Calculated properties

- YZn<sub>3</sub>N<sub>3</sub> in P6<sub>3</sub>/m: a calculation of effective masses (r2SCAN on HSE06's structure, without spin-orbit coupling) mean hole mass 0.41 mₑ, density-of-states mass of the electrons 0.25 mₑ, electron mass in the lightest direction 0.20 mₑ, electron mass in the heaviest direction 0.31 mₑ, electrons' distance to the next band at their edge 0.78 eV, density-of-states mass of the holes 0.62 mₑ
- Rb2CaSnO4 in P2/m: r2SCAN magnetic moment 0.0 μB per atom